{"formula": "NiMgSrH4", "sg": "#198", "case": "valence-band holes", "xc": "HSE06 with spin–orbit coupling", "Seebeck coefficient at 900 K and a carrier concentration of 1e+18 cm⁻³ [uV/K]": 811, "Seebeck coefficient at 900 K and a carrier concentration of 1e+19 cm⁻³ [uV/K]": 613, "Seebeck coefficient at 900 K and a carrier concentration of 1e+20 cm⁻³ [uV/K]": 414, "Seebeck coefficient at 900 K and a carrier concentration of 1e+21 cm⁻³ [uV/K]": 217}